Calculated properties

amorphous InGaZnO₄ cooled from the melt at 270 K/ps, Ga atom (neighbours O at 1.83, 1.85, 1.87 and 1.93 Å; nearest metal Zn at 3.19 Å; 2.29 Å from the defect) at interstitial H (charge 0; as H on metal; nearest metals Zn at 1.8 Å, Ga at 2.3 Å, Zn at 2.4 Å, Ga at 2.5 Å and Ga at 3.3 Å) / HSE06 on r2SCAN geometries (remark: a learned potential made the glass; the structure isn't a minimum in HSE06; this form is never the stable one in HSE06) / s-projected atomic spin population (PAW sphere) -0.003 electrons / p-projected spin density integrated over the atomic PAW sphere -0.005 electrons / on-site d spin population (PAW sphere) 0.001 electrons